We ran r2SCAN+rVV10 on a (0 0 1)-oriented monoclinic O₅Pb₂Te surface in C2/c (against: water) and found that its semilocal ionization energy is 5.73 eV and its semilocal electron affinity χ = E_vac − E_C is 3.07 eV.